Computed values

[SevenNet-l3i5 (machine-learned potential)] AgZn5Ga4 (space group R-3m): ΔHf = 0.03 eV/atom
[PET-OMat-S (machine-learned potential)] Mg3LiCu2 (space group P4/mmm): ΔHf = -0.09 eV/atom
[DFT-LDA] AgIr2Cu21 (space group P2/m): density of states N(E) averaged over approximately EF ± 0.4 eV = 0.445 states/eV per atom
[MACE-MPA-0 (machine-learned potential)] YSc2ZnN (space group P4/mmm): elastic stiffness coefficient c44 = 65.52 GPa, Poisson's ratio from the Hill-averaged bulk and shear moduli = 0.235, polycrystalline longitudinal sound velocity = 6.159 km/s, transverse acoustic velocity vT in polycrystalline form = 3.625 km/s, ΘD (elastic) = 452.0 K
[r2SCAN meta-GGA] β-MnB, under uniaxial strain of -1.5% in the [010] direction: density of states N(E) averaged over approximately EF ± 0.2 eV = 0.226 states/eV per atom, spin polarisation in the vicinity of the Fermi level = 2.16 %, maximum local spin moment = 2.185 μB
[vdW-DF-C09] LiTlO (space group Pmmn) (remark: doubtful): hole effective mass (harmonic mean over directions) = 0.553 mₑ
[HSE06 hybrid DFT] InGa3P2Sb2 (space group Cc): theoretical E_gap = 0.26 eV
[GGA-PBEsol] YNi2P2 (space group P4/nmm): mean atomic volume = 13.9 Å³/atom
[GW (G0W0@r²SCAN)] C8H8OS2 (space group P-1) (remark: doubtful: the cell may not be fully relaxed): theoretical Eg^dir = 4.008 eV
[GGA-PBEsol] PuOs2Si2 (space group I4/mmm): lattice parameter a = 4.081 Å, c-axis lattice parameter = 9.840 Å, theoretical density = 13.79 g cm⁻³, average distance from each atom to its closest neighbor = 2.535 Å
[r2SCAN meta-GGA] Sc6WO12 (space group R-3), pressurized to 3 GPa: relative change in volume ΔV/V0 = -1.594 %
[GAM] Ni2SSe (space group P-4m2) (remark: doubtful: it relaxed to a cell whose proportions differ from the given one's by over 8%): mean atomic volume = 18.1 Å³/atom
[SG4] Sn4SSe2Te (space group P4/mmm): mean atomic volume = 26.6 Å³/atom
[r2SCAN meta-GGA] Pb4Cu4TeSSe4 (space group P-1), -1.2% (100) biaxial strain (remark: doubtful: the gap is so narrow that the bands may be crossed or inverted): theoretical Eg^dir = 0.247 eV
[r2SCAN meta-GGA] CaCrO2 (space group P4/mmm) (remark: not the ground state): density of states N(E) averaged over approximately EF ± 0.2 eV = 0.403 states/eV per atom, avg. Fermi velocity vF = 2.784 10⁵ m/s, spin polarisation in the vicinity of the Fermi level = 63.73 %, maximum local spin moment = 2.935 μB
[r2SCAN meta-GGA] VPtAl (space group P6_3/mmc), ferromagnetically ordered (remark: doubtful): maximum local spin moment = 1.979 μB